Calculated properties

r²SCAN with independent particles and HSE06's gap run on GaN₃ (P4̄3m) finished: Abbe number (ν_d) = 11.4, variation of the optical absorption onset with polarisation = 0.00 eV, ε_∞ (IPA) = 1.66, maximum theoretical power conversion efficiency (PCE) of a solar absorber layer 500 nm thick = 0.0 %, α at λ = 589 nm = 0.00 per μm
r²SCAN+rVV10 run on MgTe₉ (C2) finished: heat of formation = -0.17 eV/atom